Computed values

When Mn adatom on a free-standing 1H-WSe2 monolayer with two neighbouring V_Se2 column vacancies, top and bottom Se missing in each (adsorption geometry, 77-atom sheet under periodic boundary conditions) is calculated with r²SCAN+rVV10, the highest filled level relative to the vacuum (on the atom's side) is -4.98 eV and the lowest empty level relative to the vacuum (on the atom's side) is -4.34 eV.
When one W atom on free-standing monolayer 1H-WS2 with two neighbouring empty S columns (where it lands, in a periodic sheet of 77 atoms) is calculated with r²SCAN+rVV10, the highest filled level relative to the vacuum (on the atom's side) is -5.26 eV and the lowest empty level relative to the vacuum (on the atom's side) is -4.45 eV.
We ran r²SCAN+rVV10 on InSe monolayer, free-standing, with one top-side Se point vacancy and one Na atom (binding site reached from above, in-plane periodic sheet, 63 atoms per cell excluding the adatom) and found that its highest filled level relative to the vacuum (on the atom's side) is -4.20 eV and its lowest empty level relative to the vacuum (on the atom's side) is -3.71 eV.
We ran r²SCAN+rVV10 on one Sb atom on free-standing monolayer GaSe with one Se vacancy in the upper face (where it lands from above, in a periodic sheet of 63 atoms) and found that its highest filled level relative to the vacuum (on the atom's side) is -5.88 eV and its lowest empty level relative to the vacuum (on the atom's side) is -5.25 eV.
We ran HSE06+rVV10 on r²SCAN+rVV10 geometries on one Ag atom on free-standing monolayer InSe with one Se vacancy in the upper face (where it lands from above, in a periodic sheet of 63 atoms) and found that its highest filled level relative to the vacuum (on the atom's side) is -4.88 eV and its lowest empty level relative to the vacuum (on the atom's side) is -4.16 eV.
We ran HSE06+rVV10 on r²SCAN+rVV10 geometries on one Sb atom on free-standing monolayer 1T-PtSe2 with one Pt vacancy (where it lands from above, in a periodic sheet of 47 atoms) and found that its highest filled level relative to the vacuum (on the atom's side) is -5.13 eV and its lowest empty level relative to the vacuum (on the atom's side) is -4.64 eV.
We ran HSE06+rVV10 on r²SCAN+rVV10 geometries on one Nb atom on a free-standing 1H-WS2 monolayer with a top-bottom S vacancy pair at the closest possible separation (adsorption geometry, 79-atom sheet under periodic boundary conditions) and found that its highest filled level relative to the vacuum (on the atom's side) is -5.09 eV and its lowest empty level relative to the vacuum (on the atom's side) is -3.89 eV.
We ran r²SCAN+rVV10 on Ir adatom on freestanding pristine h-BN monolayer, biaxially stretched by 2% (adsorption geometry, 72-atom sheet under periodic boundary conditions) and found that its highest filled level relative to the vacuum (on the atom's side) is -4.98 eV and its lowest empty level relative to the vacuum (on the atom's side) is -3.25 eV.